Computed values

Task: estimate the DFT-HSE06 result for substitutional technetium in diamond (C) (charge 0, spin 1/2, about D2d symmetry, nucleus: C with 4 C at 1.52 to 1.54 Å, 5.06 Å from the atom with the most spin, mean of 4 alike).
Answer: principal ¹³C hyperfine coupling constant of smallest magnitude 1.66 MHz, middle principal component of the carbon-13 HFC tensor (ordered by magnitude) 1.73 MHz, largest-magnitude principal value of the ¹³C hyperfine tensor 2.37 MHz and core spin-polarisation contribution to the ¹³C Fermi contact term -0.07 MHz